Calculated properties

Formula & Case & Functional & Remark & Log10 of the uptake rate on W(110) over that on AlN (150 °C) & Log10 of the uptake rate on W(110) over that on AlN (250 °C) & Log10 of the uptake rate on W(110) over that on AlN (350 °C) \\
\hline
bare W(110) versus AlN(0001), with NH2 on three in four of the top Al atoms and NH3 on the rest & initial uptake of tetrakis(dimethylamido)hafnium after the inhibitor acetylacetone (enol) (100 Pa; a layer with a one-molecule gap in each cell wherever it stays), precursor at 10 Pa & transition-state theory on optB88-vdW//r2SCAN+rVV10 (no better than guessing on published processes) & r2SCAN+rVV10 missed its lab check on sticking probabilities; first steps on ideal surfaces, not a film's selectivity; this approach missed its lab check on selectivity; uptake on W(110) is rough & 3.5 & 2.4 & 1.6 \\